{"formula": "M'-YTaO4", "sg": "P2/c", "xc": "HSE06", "shortest distance from Ta to its first shell of neighbours [Å]": 1.864, "longest distance from Ta to its first shell of neighbours [Å]": 2.190}